Computed values

Pd13Ni2 (P-1), (010) surface, 12.6 Å film by DFT-PBEsol => electronic density of states near the Fermi level (within about 0.2 eV) 1.763 states/eV per atom, degree of spin polarisation around E_F -43.54 %, highest spin moment of any atom 1.016 μ_B
ZrRhAs (Pnma), (010) face, 3.9 Å film by WC => electronic density of states near the Fermi level (within about 0.2 eV) 0.754 states/eV per atom
MnFe3Ni2 (P4mm), (110) face, 6.0 Å film by DFT-HSE06 => electronic density of states near the Fermi level (within about 0.2 eV) 0.278 states/eV per atom, degree of spin polarisation around E_F -27.17 %, highest spin moment of any atom 4.087 μ_B
CaNi2Ga (P6_3/mmc), (11-20) face, 10.2 Å film by r²SCAN+rVV10 (remark: doubtful) => electronic density of states near the Fermi level (within about 0.2 eV) 0.745 states/eV per atom